{"compound": "Tl2Ga4O9", "space_group": "P63/mcm", "method": "derived from HSE06 and from an estimate of the branch point (r2SCAN+rVV10)", "shifted height of the branch point above the conduction-band bottom [eV]": 0.65}
{"compound": "Cd28O5S23", "space_group": "P-4m2, No. 115", "method": "derived from HSE06 and from an estimate of the branch point (r2SCAN+rVV10)", "shifted height of the branch point above the conduction-band bottom [eV]": 0.51}
{"compound": "Hg5Al2Te8", "space_group": "I-4m2", "method": "derived from HSE06 and from an estimate of the branch point (r2SCAN+rVV10)", "shifted height of the branch point above the conduction-band bottom [eV]": -0.41}